Computed values

Crystal  Space group  Method  DOS within ~0.2 eV of EF [states/eV per atom]
PtAu2AgIn2  R3m  HSE06  0.317